{"compound": "NiSbAs", "space_group": "Pmn21", "method": "r2SCAN", "elastic constant (C11) [GPa]": 157, "elastic constant (C12) [GPa]": 51.7, "elastic constant (C13) [GPa]": 107, "elastic constant (C22) [GPa]": 226, "elastic constant (C23) [GPa]": 64.8, "elastic constant (C33) [GPa]": 146}
{"compound": "intermetallic LaMg4Ga2", "space_group": "Cmmm, no. 65", "method": "r2SCAN", "elastic constant (C44) [GPa]": 44.0, "elastic constant (C55) [GPa]": 47.3, "elastic constant (C66) [GPa]": 43.8}
{"compound": "C16H16O2S", "space_group": "P-1, no. 2", "method": "r2SCAN+rVV10", "elastic constant (C44) [GPa]": 10.7, "elastic constant (C55) [GPa]": 5.3, "elastic constant (C66) [GPa]": 7.5, "elastic constant (C14) [GPa]": -0.7, "elastic constant (C15) [GPa]": -1.1, "elastic constant (C16) [GPa]": -3.1}
{"compound": "CaZrAs2O8", "space_group": "C2/m, no. 12", "method": "r2SCAN", "elastic constant (C44) [GPa]": 56.6, "elastic constant (C55) [GPa]": 48.8, "elastic constant (C66) [GPa]": 30.3, "elastic constant (C15) [GPa]": 22.2, "elastic constant (C25) [GPa]": 17.9, "elastic constant (C35) [GPa]": 7.4}
{"compound": "C24H18Cl4N2O8", "space_group": "P-1", "method": "r2SCAN+rVV10", "elastic constant (C44) [GPa]": 11.9, "elastic constant (C55) [GPa]": 13.7, "elastic constant (C66) [GPa]": 11.9, "elastic constant (C14) [GPa]": -2.7, "elastic constant (C15) [GPa]": -6.2, "elastic constant (C16) [GPa]": -2.5}
{"compound": "niobium antimonide (Nb5Sb4)", "space_group": "I4/m, no. 87", "method": "r2SCAN", "elastic constant (C16) [GPa]": 3.7}
{"compound": "intermetallic Sc4RhIn", "space_group": "F-43m, no. 216", "method": "r2SCAN", "elastic constant (C11) [GPa]": 135, "elastic constant (C12) [GPa]": 53.3, "elastic constant (C44) [GPa]": 35.0}
{"compound": "intermetallic HoPdGa2", "space_group": "Cmcm, no. 63", "method": "r2SCAN", "elastic constant (C11) [GPa]": 191, "elastic constant (C12) [GPa]": 68.8, "elastic constant (C13) [GPa]": 97.3, "elastic constant (C22) [GPa]": 191, "elastic constant (C23) [GPa]": 64.2, "elastic constant (C33) [GPa]": 155}
{"compound": "intermetallic PdAgZn14", "space_group": "P4/mmm, no. 123", "method": "r2SCAN", "elastic constant (C11) [GPa]": 139, "elastic constant (C12) [GPa]": 79.3, "elastic constant (C13) [GPa]": 84.1, "elastic constant (C33) [GPa]": 139, "elastic constant (C44) [GPa]": 18.1, "elastic constant (C66) [GPa]": 28.6}
{"compound": "ErMoB3", "space_group": "P21/m", "method": "r2SCAN", "elastic constant (C44) [GPa]": 186, "elastic constant (C55) [GPa]": 148, "elastic constant (C66) [GPa]": 171, "elastic constant (C15) [GPa]": -17.6, "elastic constant (C25) [GPa]": 1.2, "elastic constant (C35) [GPa]": 37.5}
{"compound": "V4W3Cr2", "space_group": "C2/m", "method": "r2SCAN", "elastic constant (C11) [GPa]": 411, "elastic constant (C12) [GPa]": 172, "elastic constant (C13) [GPa]": 176, "elastic constant (C22) [GPa]": 349, "elastic constant (C23) [GPa]": 233, "elastic constant (C33) [GPa]": 344}
{"compound": "wilhelmkleinite (ZnFe2As2O10H2)", "method": "r2SCAN+U", "elastic constant (C44) [GPa]": 59.0, "elastic constant (C55) [GPa]": 64.0, "elastic constant (C66) [GPa]": 37.7, "elastic constant (C15) [GPa]": 0.6, "elastic constant (C25) [GPa]": 4.4, "elastic constant (C35) [GPa]": -6.3}